Hf₄GeP₇ (space group Pm) by r²SCAN => field gradient Vzz (Ge) -20.0 ×10²¹ V/m², field gradient's asymmetry (Ge) 0.04, quadrupole coupling size (Ge) 95.0 MHz, highest NQR line (Ge) 15.8 MHz